Calculated properties

monoclinic As2Se3 [P21/c], Au on As's site, on the 4e site with 3 Se neighbours at a mean 2.43 Å | DD-RSH-CAM | distance between Au and its nearest neighbor Se in the +2 charge state 2.47 Å | gold displacement from the lattice site in the +2 charge state 1.64 Å | distance between Au and its nearest neighbor Se in the 0 charge state 2.42 Å | gold displacement from the lattice site in the 0 charge state 1.01 Å | distance between Au and its nearest neighbor Se in the -1 charge state 2.44 Å | gold displacement from the lattice site in the -1 charge state 1.01 Å
MgZn3Se4 [P-43m], interstitial Au atom (Au_i), atomically ordered alloy | HSE06 | distance between Au and its nearest neighbor Se in the +1 charge state 2.40 Å | distance between Au and its nearest neighbor Zn in the -1 charge state 2.70 Å